We ran r²SCAN on K2TaNbO6 (P4/mmm) and found that its energy relative to the Cm structure is 3.60 meV/atom. We ran LDA+U on Mg1 O2 Zn1 (P3m1) (remark: doubtful: it includes the strain energy of another functional's geometry) and found that its energy relative to the Cm structure is -1.47 meV/atom.